Simulation summary

Compound, Symmetry, Method, Energy of formation [eV per atom], observed
AgMg3Ca6, P2_1/m, r²SCAN, -0.1, -
Cr4MoW, F-43m, r²SCAN, 0.3, -
CsRb2Cd2Cl7, I4/mmm, r2SCAN+rVV10, -1.9, -
BiCdNpO6, P-31c, r²SCAN, -1.9, -
Sn2MoZr8, Immm, r²SCAN, -0.2, -
PtPd2Fe, P4/mmm, r²SCAN, -0.1, -
C12H12F4O8Zn, P-1, r2SCAN+rVV10, -0.7, -
Al5Ag2Sr, Immm, r²SCAN, -0.2, -
PtNi3Ca2, R-3m, r²SCAN, -0.4, -
Rb6AuI2Br3, C2/m, r2SCAN+rVV10, -1.6, -
Pu2CaF7, R-3m, r²SCAN, -4.0, -
HfPS, Immm, r²SCAN, -1.4, -
Cs2NpO2Cl4, C2/m, r2SCAN+U, -2.4, formation enthalpy = -2056.1 kJ/mol (298.15 K)
TmCd2SbO6, R3, r²SCAN, -2.1, -
Zn3Rh4V, R-3m, r²SCAN, -0.5, -
LiNd3SiS7, P63, r²SCAN, -1.9, -
V3Nb2Ge, R-3m, r²SCAN, -0.3, -
Pt2SnSb3, Pm, r²SCAN, -0.5, -
Y4SrSi3O13, P6_3, r²SCAN, -3.6, -
AsF5, P63/mmc, r2SCAN+rVV10, -2.2, -
C18H17N3OS, P-1, r2SCAN+rVV10, -0.1, -
Rb3HgMn2Br9, P-3m1, r2SCAN+U+rVV10, -1.4, -
Sc2LaRb3Se6, C2/m, r2SCAN+rVV10, -1.9, -
NbCrMnTe4, Cm, r²SCAN, -0.5, -